Compound & Space group & Method & E_form [eV/atom] \\
\hline
monoclinic Cl8Ga2Mg & C2/c, #15 & r2SCAN+rVV10 & -1.62 \\
monoclinic Ag5Sb & C2/m, #12 & r²SCAN & 0.06 \\